crystal  system  theory  remark  initial-state energy relative to the isolated neutral site and gas-phase HCl [eV]
non-defective Al-O bond near the Al2O3-on-In0.5Ga0.5As(001) interface (As-terminated)  1.0 Å into the amorphous Al2O3 from interface 1, the upper As-terminated (001) face of In0.5Ga0.5As against Al2O3, total charge 0, reaction: Al-O + HCl → Al-Cl + H-O  DFT (r2SCAN)  one path at one site in one model; the bonds that change differ from those named; an end point may not be fully relaxed; the path dips below its start; not checked against measurements  0.76